First-principles data

formula & symmetry & theory & density of states within about 0.2 eV of the Fermi energy [states/eV per atom] \\
\hline
Sn2CSi & C2, monoclinic & PBEsol & 0.288 \\
Hf3CB2 & I4/mmm, tetragonal & WC & 0.420 \\